r2SCAN run on ScZr3N [P21/c] finished: E_f = -0.78 eV/atom
r2SCAN+rVV10 run on Rb2Na2ThS4 [C2/m] finished: E_f = -1.67 eV/atom
r2SCAN+U run on Sr2CuO2Cl2 [I4/mmm] finished: E_f = -2.41 eV/atom
r2SCAN run on Sr2Ag3ZnGa4 [P-4m2] finished: E_f = -0.33 eV/atom
r2SCAN+rVV10 run on BiCuTe2 [P2/m] finished: E_f = -0.11 eV/atom [measured: BiCuTe2 (phase not stated): formation enthalpy -61.3 kJ/mol (298 K, EMF)]
r2SCAN run on Ba2Sr3Ga5Sn [P-6m2] finished: E_f = -0.60 eV/atom
r2SCAN run on Hf5Ge3 [P63/mcm] finished: E_f = -0.74 eV/atom
r2SCAN run on La2RhZn3Ga4 [P-4m2] finished: E_f = -0.61 eV/atom
r2SCAN run on ScPtB4 [Pbam] finished: E_f = -0.48 eV/atom
r2SCAN run on KFeNbSe3 [P21/m] finished: E_f = -0.99 eV/atom
r2SCAN run on Nb6Al7 [R-3m] finished: E_f = -0.39 eV/atom
r2SCAN+rVV10 run on ZnGe2Br6 [C2/c] finished: E_f = -0.69 eV/atom